With r2SCAN+rVV10, we obtain for the reaction Cl* + H2 → H* + HCl on Cu(100), with half a layer of Cl in fourfold hollows (c(2×2)) (cell footprint 1.01 nm²) (remark: not checked against measurements) a reaction energy from the separated reactants to the adsorbed products of 0.90 eV, an overall reaction energy, separated reactants to separated products of 1.08 eV and a product desorption energy of 0.18 eV.
Calculations on NH₃* → NH₂* + H* on Mo(110) already carrying 12.5 × 10¹⁴ CO/cm² (1.12 nm² of surface per periodic cell) with rev-vdW-DF2 (remark: not checked against measurements; the products may have a lower form, or attract) yield a reaction energy for separately adsorbed reactants and products of 0.25 eV.
With rev-vdW-DF2, we obtain for SiCl₂N(CH₃)₂* decomposition to N(CH₃)₂* + SiCl₂* on an Si-terminated IrSi(011) slab with axes labelled so that b < a < c (remark: not checked against measurements) a reaction energy for separately adsorbed reactants and products of 0.22 eV.
Calculations on the surface reaction CH₃CH₂C(O)CHCHCHCH(ads) + O(ads) → CH₃CHC(O)CHCHCHCH(ads) + OH(ads) on Ni(111) with optB88-vdW//rev-vdW-DF2 (remark: not checked against measurements; close to its periodic image, so may depend on the cell's size) yield a reaction energy for separately adsorbed reactants and products of 0.07 eV.
Calculations on the surface reaction CH₃C(O)CHC(CH₂)O(ads) + O(ads) → CH₂C(O)CHC(CH₂)O(ads) + OH(ads) on Pt(111) with rev-vdW-DF2 (remark: not checked against measurements) yield a reaction energy for separately adsorbed reactants and products of -0.05 eV.
Calculations on scission of surface-bound Rh(CH₂CHCH₂)(CO) into surface-bound Rh(CO) and CH₂CHCH₂ on Rh(211) with r2SCAN+rVV10//rev-vdW-DF2 (remark: this method puts whole depositions too far uphill; the slab's lower magnetic state isn't used) yield a reaction energy for separately adsorbed reactants and products of -0.09 eV.
Calculations on the reaction H* + H* → H2(g) (recombinative desorption) at two neighbouring atoms of a step's edge (Si-H and Si-H) on hydrogen-covered silicon (001)-2×1 surface containing nonrebonded SB steps (cell cross-section 4.73 nm² parallel to the surface) with r2SCAN+rVV10 (remark: not checked against measurements; its electronic state is in doubt) yield a reaction energy to the adsorbed products, before desorption of 2.24 eV and an E_des of the gaseous product of 0.04 eV.
Calculations on the etch step (*Ge)2(*GeCl)GeCl + H(g) → (*Ge)(*GeCl)GeHCl + *Ge• (H• breaking the Ge-Ge back bond) on (2×1)-reconstructed Ge(100) carrying one Cl on every dimer atom (simulation cell with a 1.28 nm² cross-section parallel to the surface) with r2SCAN+rVV10 (remark: not checked against measurements; its electronic state is in doubt) yield a reaction energy from the separated reactants to the product of -1.02 eV.
Calculations on the reaction Al-O + HF → Al-F + H-O of one molecule with one Al-O bond in amorphous Al2SiO5 (at one 1.75 Å bond picked as typical, with the attacked Al bonded to 4 O, and the leaving O to 3 Al at angles of 93° and 146° to the bond) with r2SCAN+rVV10 (remark: this method missed its lab check on reaction energies; a learned potential made the glass; other bonds change too; the search is unsure in glasses with a metal) yield an overall reaction energy from the free gas molecule and guest-free glass to the product (negative if downhill) of -0.66 eV.
Calculations on the reaction [C2H3O2]* + MoOF4 → F* + [C2H3O2]MoOF3 at a full inhibitor layer of acetic acid (bound by AcOH + OH* → C2H3O2* + H2O; 3.4 per nm²) on amorphous SiO₂ surface with an OH density of 4.1 nm⁻² (cell footprint 1.45 nm²) with rev-vdW-DF2//r2SCAN+rVV10 (remark: not checked against measurements; one patch of a glass that a learned potential made; the slab has a lower form) yield a reaction energy from the separated reactants to the adsorbed products of -0.98 eV and an overall reaction energy, separated reactants to separated products of -0.21 eV.
With r2SCAN+rVV10, we obtain for the reaction RuO4 → RuO3* + O* at a full inhibitor layer of trimethoxy(propyl)silane (bound by Si(nPr)(OMe)3 → SiC6H15O3* + ½ H2; 1.9 per nm²) on bare Ru(0001) (1.57 nm² cell) (remark: not checked against measurements) a reaction energy from the separated reactants to the adsorbed products of -4.87 eV.
Calculations on dissociation of adsorbed SiCl₃I into SiCl₃* and I* on Si-terminated C54 TiSi₂(111) with r2SCAN+rVV10//rev-vdW-DF2 (remark: not checked against measurements) yield a reaction energy for separately adsorbed reactants and products of -1.01 eV.
Calculations on splitting of chemisorbed SiF₂I into adsorbed SiF₂ and an iodine adatom on Si-terminated CoSi₂(111) with rev-vdW-DF2 (remark: not checked against measurements) yield a reaction energy for separately adsorbed reactants and products of -0.27 eV.
With rev-vdW-DF2, we obtain for the surface reaction Al(CH₃CH(CH₂)CH₃)(Cp)(ads) → Al(Cp)(ads) + CH₃CH(CH₂)CH₃(ads) on NiAl(110) with Al/Ni termination (remark: this method puts whole depositions too far uphill) a reaction energy for separately adsorbed reactants and products of -0.07 eV.
Calculations on the reaction O-H* + MoCl5 → O-MoCl4* + HCl (first ligand exchange) on hydroxylated monoclinic HfO₂(-111) with 2.3×10¹⁴ cm⁻² terminal and 2.3×10¹⁴ cm⁻² bridging OH groups (cell cross-section 1.31 nm² parallel to the surface) with rev-vdW-DF2//r2SCAN+rVV10 (remark: not checked against measurements) yield an energy change from the separated reactants to the separated products, at the energetically preferred site found of -2.01 eV.
Calculations on the reaction CH2CHCC* → CHCHCC* + H* on Al-terminated Al3Ta(110) with rev-vdW-DF2 (remark: not checked against measurements) yield a reaction energy for separately adsorbed reactants and products of 0.49 eV.